Computed values

formula & symmetry & case & experiment & theory & result \\
\hline
ordered W$_{0.375}$Mo$_{0.625}$N & P$\bar{6}$m2 & uniaxial strain ∥ [0001]: +0.75% & - & DFT (r2SCAN) & a-axis length 2.842 angstrom; lattice parameter c 23.16 angstrom; crystallographic density D$_{x}$ 11.72 g cm⁻³; mean nearest-neighbor separation 2.162 angstrom; shortest W nearest-neighbour distance 2.141 angstrom; longest W–X distance (X = first-shell neighbor) 2.270 angstrom \\
Sc$_{2}$MgO$_{4}$ & I4/mmm & with the lattice vectors of MgY$_{2}$O$_{4}$ & - & rSCAN & electron effective mass 0.90 m₀ \\
VBaSi$_{3}$O$_{9}$ & Cc & - & - & PBE+U & maximum atom-resolved spin moment 1.000 μB \\
VNa$_{3}$Rb$_{2}$O$_{4}$ & Ibam & - & - & PBE+U & formation energy from the elements -1.7 eV atom⁻¹ \\
Sn$_{3}$Pt$_{2}$ & P6$_{3}$/mmc & - & - & DFT (r2SCAN) & average DOS within approximately ±0.2 eV of the Fermi level 0.306 states/eV per atom \\
SiGe$_{2}$N$_{4}$ & P2$_{1}$/m & +6.75% shear deformation between [001] and [010] & - & MS2 & electron effective mass 0.31 m₀ \\
SnSi$_{3}$C$_{2}$Ge$_{2}$ & Pmm2 & +3% (001) biaxial strain & - & DFT (r2SCAN) & volume per atom 17 Å^3/atom \\
wurtzite aluminum arsenide & - & - & AlAs (sphalerite, F-43m): Debye temperature 400 K & DFT (PBE) & Debye temperature from elastic constants 378.2 K \\